First-principles data

We ran PBEsol on VCu2 intermetallic (space group No. 63) and found that its formation enthalpy is 0.16 eV atom⁻¹.
When the potassium indium chloride K2InCl5 (space group No. 5) is calculated with r²SCAN+D4, the minimum optical phonon frequency ω_min at the Γ point (imaginary modes negative) is 54.47 1/cm, the relative permittivity ε_r (electronic contribution, averaged over directions) is 2.328 and the static refractive index n(0) averaged over directions is 1.526.
When LaSnC (space group P4/nmm) is calculated with r2SCAN, the V/N is 24.2 Å³ per atom.
When the indium aluminum bismuth antimonide In4AlBi4Sb (space group No. 1) is calculated with LDA, the calculated E_gap is 0.00 eV.
When the zinc tin bromide ZnSnBr6 (space group No. 148) is calculated with r2SCAN (remark: doubtful), the relative permittivity ε_r (electronic contribution, averaged over directions) is 5.283 and the static refractive index n(0) averaged over directions is 2.299.
We ran PBEsol on K2MoO2S2 (space group No. 15) and found that its formation enthalpy is -1.55 eV atom⁻¹.
We ran PBEsol on the barium lead fluoride Ba2PbF6 (space group No. 71) and found that its orientationally averaged effective hole mass (harmonic average) is 2.998 m_0, its shear modulus (VRH average) is 24.68 GPa, its Young's modulus (Voigt–Reuss–Hill average) is 65.85 GPa, its Poisson's ratio ν_H in the Hill approximation is 0.334 and its longitudinal acoustic velocity (polycrystalline average) is 4.086 km/s.
When Au4CuSn3 intermetallic (space group No. 25) is calculated with PBEsol, the V/N is 20.9 Å³ per atom.